Simulation summary

PET-MAD-S 1.6 (machine-learned potential) run on ordered Al0.2Sc0.8N (I4/m), -0.75% uniaxial deformation along [001] finished: E_strained − E_unstrained = 0.752 meV per atom, uniaxial stress (+ tensile, − compressive) = -2.912 GPa
PET-MAD-S 1.6 (machine-learned potential) run on wurtzite zinc selenide (P63mc), (0001) plane strained biaxially by -1% finished: E_strained − E_unstrained = 1.797 meV per atom, average in-plane stress (σ_xx + σ_yy)/2 (tensile > 0) = -1.282 GPa
MACE-MPA-0+D3(BJ) (machine-learned potential) run on LiBiO2 (P4mm), +4.5% (100) biaxial strain, out-of-plane dimension fixed finished: E_strained − E_unstrained = 15.00 meV per atom, average in-plane stress (σ_xx + σ_yy)/2 (tensile > 0) = 3.448 GPa
PBE run on Li2TaNbO6 (R-3), +1.5% uniaxial strain along [1-100], other dimensions held finished: E_strained − E_unstrained = 1.707 meV per atom, uniaxial stress (+ tensile, − compressive) = 3.828 GPa
PBEsol run on ordered Ga0.75Al0.25N (P-43m), +1% uniaxial deformation along [111] finished: E_strained − E_unstrained = 1.243 meV per atom, uniaxial stress (+ tensile, − compressive) = 3.699 GPa
PBE run on cubic barium titanate, (001) plane strained biaxially by +1% finished: E_strained − E_unstrained = 2.310 meV per atom, average in-plane stress (σ_xx + σ_yy)/2 (tensile > 0) = 2.882 GPa
MACE-MPA-0+D3(BJ) (machine-learned potential) run on stannite Cu2HgSnSe4, +1.5% shear, axes [001] and [110] finished: E_strained − E_unstrained = 0.399 meV per atom, shear stress = 0.352 GPa
PET-OMat-S (machine-learned potential) run on LiZr2S4 (C2/m), -3.6% biaxial strain in the (100) plane, other dimensions held finished: E_strained − E_unstrained = 28.62 meV per atom, average in-plane stress (σ_xx + σ_yy)/2 (tensile > 0) = -6.608 GPa